{"compound": "Al2Si2O7", "space_group": "C2/m", "system": "(010) surface, 12.2 Å film", "method": "PBEsol", "ionization energy [eV]": 7.55}
{"compound": "NaLuSe₂(112̄0) surface", "space_group": "#166", "system": "6.0 Å thick layer", "method": "sX-LDA", "ionization energy [eV]": 5.01}
{"compound": "In4NP3", "space_group": "P3m1", "system": "(11-20) surface, 10.0 Å film", "method": "HSE06", "ionization energy [eV]": 5.56}
{"compound": "Rb₂MgHF₃(100) surface", "space_group": "#71", "system": "8.1 Å thick layer", "method": "HISS+SOC", "ionization energy [eV]": 5.48}
{"compound": "In2Ga2STe3", "space_group": "R3m", "system": "(11-20) surface, 4.1 Å film", "method": "r²SCAN", "ionization energy [eV]": 5.44}
{"compound": "GaAsO₄(110) surface", "space_group": "#20", "system": "15.0 Å thick layer", "method": "optPBE-vdW", "ionization energy [eV]": 8.75}
{"compound": "MnZn2N3", "space_group": "Cmc21", "system": "(100) surface, 9.4 Å film", "method": "HSE03", "remark": "not the ground state; doubtful: this k-mesh is coarse for a metal", "ionization energy [eV]": 5.21}
{"compound": "Cs₃Bi₂Cl₉(101̄1) surface", "space_group": "#150", "system": "10.8 Å thick layer", "method": "PBEsol+D3", "ionization energy [eV]": 6.30}
{"compound": "InAt₃", "space_group": "#12", "system": "isolated sheet, 2 layers thick", "method": "MS-B86bl", "ionization energy [eV]": 5.75}
{"compound": "HfSnPtS₆", "system": "Sb_Pt center in a sheet, 1 in every 4 substituted", "method": "HSE12", "ionization energy [eV]": 6.03}
{"compound": "In₂SeS", "space_group": "#44", "system": "isolated sheet, 2 layers thick", "method": "optB86b-vdW", "ionization energy [eV]": 5.99}
{"compound": "GeSb2Te4", "system": "sheet", "method": "PBEsol", "remark": "doubtful", "ionization energy [eV]": 5.03}
{"compound": "CaZnP(001) surface", "space_group": "#12", "system": "12.5 Å thick layer", "method": "HSE06", "ionization energy [eV]": 3.14}
{"compound": "RbNbCl₆(112̄0) surface", "space_group": "#166", "system": "4.8 Å thick layer", "method": "HSE12s", "ionization energy [eV]": 8.54}
{"compound": "Sr₂SiF₈(001) surface", "space_group": "#12", "system": "4.4 Å thick layer", "method": "r²SCAN", "ionization energy [eV]": 8.26}
{"compound": "BiSbSe₂Te", "space_group": "#11", "system": "isolated sheet, 1 monolayer", "method": "r2SCAN+D3(BJ)", "ionization energy [eV]": 5.85}
{"compound": "InAlBP₃(112̄0) surface", "space_group": "#156", "system": "5.6 Å thick layer", "method": "PBEsol", "ionization energy [eV]": 4.93}
{"compound": "Pb₃CdS₄(100) surface", "space_group": "#44", "system": "6.1 Å thick layer", "method": "r²SCAN", "ionization energy [eV]": 4.94}
{"compound": "KLi₂Sb(010) surface", "space_group": "#59", "system": "14.0 Å thick layer", "method": "r²SCAN", "ionization energy [eV]": 3.10}
{"compound": "NbSe₂Cl₂", "space_group": "#2", "system": "isolated sheet, 1 monolayer", "method": "r2SCAN+D3(BJ)-ATM", "ionization energy [eV]": 5.52}
{"compound": "Pb₄STe₃(100) surface", "space_group": "#12", "system": "14.5 Å thick layer", "method": "LDA", "ionization energy [eV]": 5.29}
{"compound": "MgCd₂O₃(010) surface", "space_group": "#9", "system": "15.6 Å thick layer", "method": "r²SCAN", "ionization energy [eV]": 5.78}
{"compound": "GeSi₅(001) surface", "space_group": "#13", "system": "12.3 Å layer with hydrogen surface passivation", "method": "HSE06", "ionization energy [eV]": 5.39}
{"compound": "MgZn₃SSe₃(112̄0) surface", "space_group": "#156", "system": "4.0 Å thick layer", "method": "r²SCAN", "ionization energy [eV]": 6.46}